DFT results

According to rev-vdW-DF2, crystalline Os₃(CO)₁₀H₂ (molecular crystal, sp. gr. P1̄, Z(primitive) = 2) has a shortest intermolecular Os-O contact of 3.77 Å.